Computed values

DFT (PBEsol) run on marcasite-type FeP2 in Pnnm, ε_biax = +4.5% in the (001) plane, all other strains zero finished: average nearest-neighbour interatomic distance = 2.289 Å, minimum first-shell distance around Fe = 2.289 Å, maximum distance from Fe to its first-shell neighbors = 2.323 Å
DFT (PBEsol) run on LaSbAl2O6 in R32, on the lattice of LaSbFe2O6 finished: average nearest-neighbour interatomic distance = 2.020 Å, ⟨dNN⟩ (Al site, 6-fold coordination) = 1.933 Å
DFT (r2SCAN) run on TaAg in Cmmm, using the WAg cell parameters finished: average nearest-neighbour interatomic distance = 2.686 Å, ⟨dNN⟩ (Ta site, 14-fold coordination) = 2.976 Å
PBE+D3(BJ) run on ZrTi2SnTe8 in C2/m, -2.25% [010] uniaxial strain, lateral dimensions fixed finished: average nearest-neighbour interatomic distance = 2.787 Å, minimum first-shell distance around Sn = 2.932 Å, maximum distance from Sn to its first-shell neighbors = 2.951 Å
rev-vdW-DF2 run on VReSe4 in P-6m2, using the MoReSe4 cell parameters finished: average nearest-neighbour interatomic distance = 2.509 Å, ⟨dNN⟩ (V site, 6-fold coordination) = 2.488 Å
DFT (PBEsol) run on BiSbSe3, 2D sheet, both in-plane lattice constants changed by +1.2% finished: average nearest-neighbour interatomic distance = 2.857 Å, thickness excluding van der Waals radii = 6.828 Å, minimum first-shell distance around Bi = 2.846 Å, maximum distance from Bi to its first-shell neighbors = 3.058 Å
DFT (PBEsol) run on NdSb in I4/mmm, under +1.5% shear between [100] and [001] finished: average nearest-neighbour interatomic distance = 3.152 Å, minimum first-shell distance around Sb = 3.152 Å, maximum distance from Sb to its first-shell neighbors = 3.158 Å
DFT (PBE) run on β-Si3N4 in P63/m, +2% biaxial strain in the (10-10) plane, other dimensions held finished: average nearest-neighbour interatomic distance = 1.762 Å, minimum first-shell distance around Si = 1.757 Å, maximum distance from Si to its first-shell neighbors = 1.777 Å